crystal; system; theory; remark; result
β-Si3N4(0001) with 6.0 Cl and 6.0 NH per nm²; "band of the antisymmetric Si-N stretch of NH bonded to two Si (mixed with the bend of NH bonded to two Si; motion of the slab's own bonds; 9 modes per cell), cell covering 1.5 square nanometres"; PBEsol; -; bond length averaged over the stretching bonds 1.699 Å
Si(110) slab with H atoms on the remaining surface sites; band of the Si-H stretch of SiH bonded to three Si (one mode per cell) at the reacting site after the step GeH3* → GeH* + H2(g) (at two bonded surface atoms (Si-GeH3 and Si-H)), cell covering 1.3 square nanometres; PBEsol; the product may have lower forms; bond length averaged over the stretching bonds 1.504 Å
α-cristobalite SiO2(101) with 4.9 single silanols per nm²; band of the symmetric C-H stretch of CH2 bonded to C and Si (one mode per cell) at the reacting site after the step O-H* + Si(nPr)(OMe)3 → O-Si(nPr)(OMe)2* + MeOH, 1.6 nm² cell; r2SCAN+rVV10; the product may have lower forms; "bond length averaged over the stretching bonds 1.098 Å; k_∥ (Cartesian, interatomic, along the bond) 28.8 eV/Å²"
(2×1)-reconstructed Ge(100) surface with each dimer atom capped by a single H; band of the Ge-H stretch of GeH bonded to three Ge (8 modes per cell), cell covering 1.3 square nanometres; PBEsol; -; bond length averaged over the stretching bonds 1.550 Å